DFT results

* water-induced Si–O bond scission in aqueous SiF3-OSiH3 (a molecular model of SiO2), 4 additional explicit water molecules, pure water, associative pathway, not the lowest one found: LC-ωPBE-D3(BJ)/SMD//B3LYP-D4 (remark: this method missed its lab check) Gibbs energy barrier at 25 °C (largest rise from the reactants or any minimum reached first) 38.0 kJ/mol
* (101)-oriented alpha-cristobalite SiO2 with 4.9 Q3 Si-OH surface sites per nm², band of the torsion of OH bonded to Si (one mode per cell) at the reacting site after the step Hf-O-H* + ZnEt2 → Hf-O-ZnEt* + C2H6 (earlier: HfCl4 binds at O-H and loses Cl as HCl, then H2O replaces the grafted group's Cl with OH, releasing HCl (three times)), cell area 1.6 nm²: r²SCAN+rVV10 (remark: such values missed their lab check in r2SCAN+rVV10; the product may have lower forms) harmonic wavenumber 947 cm-1
* wurtzite OZn in P63mc, #186, silver-silicon pair (Ag_Zn–Si_Zn), charge +1, C1 symmetry, local vibrational mode: the 4th highest of 5, mostly of atoms other than the defect's Si: r2SCAN meta-GGA (remark: its lab check passed, but had no case like this) isotope shift of the harmonic wavenumber (³⁰Si in place of ²⁸Si at the defect's Si) -1.1 cm-1
* Ge(100)-(2×1), with one I on each dimer atom, etch step (*Ge)2(*GeI)GeI + HI(g) → (*Ge)(*GeI)GeI2 + *GeH (HI breaking the Ge-Ge back bond), 1.28 nm² cell: HSE06-D3(BJ)//r²SCAN+rVV10 (remark: its k-points omit Γ, so the gap may be too wide) theoretical gap of the thin slab with its surface states (before the step) 1.51 eV, highest occupied level of the slab (before the step, relative to vacuum) -5.81 eV, lowest unoccupied level of the slab (before the step, relative to vacuum) -4.30 eV, theoretical gap of the thin slab with its surface states (at the transition state) 0.92 eV, theoretical gap of the thin slab with its surface states (with the products adsorbed) 1.40 eV
* HfO2, PKA on the O sublattice, baddeleyite-type monoclinic cell, a < b < c, β = 99°, recoil atom bonded to 3 Hf, 192-atom supercell at 0 K, PKA direction [0.28 -0.91 -1], 45° off the direction to a bonded neighbour, impact parameter 0.3 Å to the O atom 2.5 Å ahead, single trajectory, PKA energy 39.1 eV: r²SCAN molecular dynamics (remark: the pseudopotentials are a few % off in the closest collision) time of the highest potential energy 15.3 fs, distance of the struck atom from its site (at the highest potential energy) 2.13 Å, closest Hf-Hf approach in the cell 2.75 Å, closest Hf-O approach in the cell 1.29 Å, closest O-O approach in the cell 1.01 Å
* amorphous GeSe network, one H2O molecule, at the limiting aperture of a single model cell, centered 1.66 Å from the closest atom of the undeformed glass, with a nearest contact of 2.19 Å from diffusant H to network Se: PBE0-D3(BJ) on r²SCAN+rVV10 geometries (remark: not checked against measurements; a learned potential made the glass; a lower path may be missing) barrier to permeation (highest point of the easiest path through the glass, relative to the free gas) 0.84 eV, barrier to diffusion (highest point of the easiest path through the glass, relative to the lowest site) 1.33 eV
* MoCl5* + B* → MoCl4* + BCl* over Mo(321) at an B precoverage of 16.2 per nm², surface cell area 1.11 nm²: rev-vdW-DF2 (remark: the search may have missed a lower arrangement of the layer) Mo-Cl distance in the transition state (breaking bond) 2.95 Å, Cl-B distance in the transition state (forming bond) 2.33 Å, magnitude of the transition state's imaginary frequency (rigid slab) 129 cm-1, net Bader charge on the adsorbate in the transition state -1.15 e, zero-point correction to the forward barrier -0.04 eV
* cubic Rh in Fm-3m, #225, calcium diffusion by exchange with a vacancy, occupying the Rh lattice site, associated with a missing Rh atom: RPBE on r²SCAN geometries (remark: not checked against measurements) migration barrier (in all three dimensions) 1.67 eV, top of the highest hop in which the guest moves (above the lowest guest-vacancy pair) 0.28 eV, solute-vacancy binding energy (positive if they attract) 0.51 eV